La,Sc-codoped polar orthorhombic (Pca2_1) HfO2 with La on 3.12% and Sc on 3.12% of the cation sites and compensating vacancies on 1.56% of the O sites, stress-free, one quasi-random Hf30LaScO63 cell, uniform polarization reversal with oxygen crossing the cation planes, through Pbcm by LDA (remark: not checked against measurements) → switching barrier 155.0 meV per formula unit, energy of the reversed state relative to the start, with the dopants left in place -2.0 meV per formula unit, spontaneous polarization (half the charge switched along c) 66.0 μC/cm²
one Mg adatom on unsupported graphene with a double vacancy whose 4 dangling bonds are each capped by one H, at the transition state for passing through by r2SCAN+rVV10 → deformation energy of the sheet 1.41 eV
LiPt3B (#189), r2SCAN structure by r2SCAN + Boltzmann transport with a constant mean free path (remark: this method missed its lab check; the bands' parts of the mean Hall coefficient nearly cancel, so unequal scattering could change even its sign; so anisotropic that a polycrystal's value can lie far from the mean) → apparent carrier density from the size of the mean Hall coefficient at 295 K 19.0 ×10²² cm⁻³, Hall mobility at 295 K per nm of mean free path 0.252 cm²/(V s)
Cl_O defect in a-In-Zn-O (In/Zn = 2/1), mean over sites, Fermi level at the conduction band minimum, against ½Cl2 and ½O2 by HSE06 (relaxed in HSE06) (remark: a learned potential made the glass; not checked against measurements; the sites that gave a value needn't be typical; some sites trap no further electrons; some of its traps are shallow in r2SCAN, and may ionise in a larger cell) → formation energy (charge -1) 2.98 eV
bare Rh(111), C atom (bonded to H, C and N, and to Rh of the surface; one of 2 alike) of intact adsorbed pyrrole, coverage 1.01 per nm² by r2SCAN ΔSCF on r2SCAN+rVV10 geometries (remark: not checked against measurements) → core-level C 1s binding-energy shift (relative to C bonded to H, N and C in gaseous pyrrole, after adding the adsorbate-free surface's work function) -0.32 eV, initial-state part of the C 1s shift (relative to C bonded to H, N and C in gaseous pyrrole, after adding the adsorbate-free surface's work function) 2.66 eV, final-state (screening) part of the C 1s shift (relative to C bonded to H, N and C in gaseous pyrrole, after adding the adsorbate-free surface's work function) -2.98 eV
InGaZnO4 (P2/m), Sn on Ga's site next to interstitial O, Ga and Zn ordered in rows, charge 0, spin 1/2, about C1 symmetry, nucleus: O with 1 Ga at 1.96 Å and 3 In at 2.14 to 2.32 Å, 2.38 Å from the atom with the most spin by HSE06 (remark: this charge is never the stable one) → isotropic ¹⁷O hyperfine coupling a -31.0 MHz, axial ¹⁷O hyperfine coupling b (A∥ = a + 2b) -15.7 MHz, quadrupole coupling eQVzz/h of ¹⁷O -1.48 MHz, field-gradient asymmetry η 0.46, net spin on the atom (in its Voronoi cell) 0.089 electrons, net s spin on the atom (in its PAW sphere) 0.004 electrons
the gas-phase dissociation YOF → YO + F by PBE0-D3(BJ)//ωB97X-D3(BJ) (remark: not checked against measurements) → bond dissociation energy at 0 K 5.79 eV
randomly deposited and annealed chlorine on BCC W(110) (surface density 4.4 atoms/nm²), mean of 2 samples, 114 Å² surface cell by PBEsol + SOC + Boltzmann transport (remark: the same calculation in r2SCAN missed its lab check) → diffuseness 1 - p of electron scattering (share of drift momentum lost, 0 if specular) 0.488, added resistivity times thickness per surface of a thick film (averaged over current directions) 7.69 μΩ cm nm, added resistivity times thickness per surface of a thick film (current along [001]) 7.90 μΩ cm nm, added resistivity times thickness per surface of a thick film (current along [1-10]) 7.49 μΩ cm nm
Al (aluminium) (#225), decohesion at a (111) layer of osmium atoms substituting for aluminum, 3.63 Os per nm² or 1 per 4 primitive cells of the plane, neutral cell, cut between atomic planes 2.30 Å apart by r2SCAN → rigid separation energy (at a rigid opening of 0.25 Å) 0.192 J/m², rigid separation energy (at a rigid opening of 0.45 Å) 0.515 J/m², rigid separation energy (at a rigid opening of 0.51 Å) 0.620 J/m², rigid separation energy (at a rigid opening of 0.65 Å) 0.863 J/m², rigid separation energy (at a rigid opening of 0.9 Å) 1.244 J/m², rigid separation energy (at a rigid opening of 1.4 Å) 1.744 J/m²
Pt adatom on free-standing monolayer InSe by r2SCAN+rVV10 + SOC (remark: such values missed their lab check) → transition level above valence band (+1/0) 0.03 eV, transition level below conduction band (+1/0) 2.02 eV, transition level relative to the vacuum level (+1/0) -6.21 eV, transition level above valence band (0/-1) 2.11 eV, transition level below conduction band (0/-1) -0.06 eV, transition level relative to the vacuum level (0/-1) -4.13 eV
In on Ru's site in amorphous Ru50Ta50, mean over sites by RPBE on r2SCAN geometries (remark: not checked against measurements; a learned potential made the glass; only 2 sites gave a value) → substitution energy (against bulk In and bulk Ru) 1.15 eV
otherwise H-covered Si(110), reaction F* + H* → HF(g) (recombinative desorption) at two bonded surface atoms (Ge-F and Ge-H), 1.25 nm² cell by transition-state theory on HSE06-D3(BJ)//r2SCAN+rVV10 with a CCSD(T) cluster correction (remark: r2SCAN+rVV10 missed its lab check on barriers) → log10 of the rate constant of crossing the barrier in s⁻¹ (400 °C) -3.9, log10 of the rate constant of crossing the barrier in s⁻¹ (600 °C) 0.0, log10 of the rate constant of crossing the barrier in s⁻¹ (800 °C) 2.5, log10 of the rate constant of crossing the barrier in s⁻¹ (1000 °C) 4.2
otherwise H-covered Si(001)-2×1, reaction SiHCl3(g) → SiHCl2* + Cl* (dissociative adsorption; SiHCl2 goes to the Si atom and Cl to the Ga atom) at the two atoms of one dimer (bare Si and bare Ga), 2.36 nm² cell by HSE06-D3(BJ)//r2SCAN+rVV10 with a ωB97M-V cluster correction (remark: r2SCAN+rVV10 missed its lab check on barriers) → activation barrier (from the adsorbed state) 0.64 eV, transition-state energy (relative to the separated reactants) 0.12 eV, overall barrier (largest rise from any state to a later one) 0.64 eV
near-interface Al dangling bond back-bonded to three N for Si3N4 on polar Al0.25Ga0.75N faces, 0.7 Å into the Al0.25Ga0.75N from interface 1, the metal face, (0001), of Al0.25Ga0.75N against Si3N4 by HSE06 (remark: one site in one model; shallow levels aren't counted) → stable charge with the Fermi level at the VBM of Al0.25Ga0.75N 1 e, stable charge with the Fermi level at the CBM of Al0.25Ga0.75N 0.00 e
dissociative (e,2e) ionization of gas-phase Ta(SH) to Ta⁺ and neutral SH by PBE0-D3(BJ)//ωB97X-D3(BJ) (remark: not checked against measurements; a ground state's spin is unsure; an atom's spin-orbit lowering may be too small) → thermochemical threshold energy at 0 K 10.81 eV
isolated Be⁰–Nb⁰ atom pair, lowest electronic state found by scalar-relativistic r2SCAN → highest occupied orbital energy (0.8 Å apart) -3.69 eV, highest occupied orbital energy (0.9 Å apart) -3.76 eV, highest occupied orbital energy (1 Å apart) -3.89 eV, highest occupied orbital energy (1.1 Å apart) -4.05 eV, highest occupied orbital energy (1.2 Å apart) -4.24 eV, highest occupied orbital energy (1.3 Å apart) -4.44 eV